DFT results

DFT-PBEsol run on Rb2N2O3S3 in Pm finished: unit cell dimension a = 5.498 Å, b-axis length = 6.045 Å, unit cell dimension c = 6.605 Å, mass per unit volume = 2.614 g/cm³, mean NN distance = 1.746 Å, cell angle beta (conventional cell) = 96.94 degrees
DFT-PBE run on monoclinic TeSe in C2, no. 5, substitutional Sb impurity at the Te site (SbTe) (site 2 of 2), 1 in 18 finished: unit cell dimension a = 13.49 Å, b-axis length = 4.374 Å, unit cell dimension c = 7.918 Å, mean dopant–neighbour distance over the 2 closest atoms = 2.697 Å, relative change in mean atomic volume = -0.812 %
DFT-r2SCAN run on trigonal Hf2TiCN2 in P3m1, no. 156, substitutional Ge impurity at the C site (GeC), 1 in 4 finished: unit cell dimension a = 3.239 Å, unit cell dimension c = 7.776 Å, mean dopant–neighbour distance over the 6 closest atoms = 2.431 Å, relative change in mean atomic volume = 5.204 %
DFT-PBEsol run on trigonal In4Ga2NSb5 in P3m1, no. 156 finished: unit cell dimension a = 4.337 Å, unit cell dimension c = 21.52 Å, mass per unit volume = 5.787 g/cm³, mean NN distance = 2.566 Å, average distance from N to its 4 nearest neighbors = 2.385 Å